Simulation summary

When AgCuScF<sub>6</sub> (C2/c) (300 K) is calculated with r2SCAN, the frequency at 50% cumulative lattice thermal conductivity is 43 cm⁻¹ and the frequency at 90% cumulative lattice thermal conductivity is 232 cm⁻¹.